Calculated properties

* wurtzite InN (P63mc), +2.4% uniaxial strain along [11-20]: PBEsol on HSE06 bands + SOC (remark: doubtful) hole mobility at 300 K (along the stress) 49.93 cm²/(V s) [measured: unstrained InN (wurtzite, P63mc): hole mobility = 30 cm²/(V s) (300 K)]